Calculated properties

Ni3Pt3CoMn (#99), Fe_Pt defect (next to 4 Co, 4 Ni and 4 Pt), 16.7% Fe doping by LAK -> density of states within about 0.4 eV of the Fermi level 0.512 states/eV per atom, spin polarisation near the Fermi level -39.36 %, net spin moment of the cell 21.59 μB, largest spin moment on one atom 3.924 μB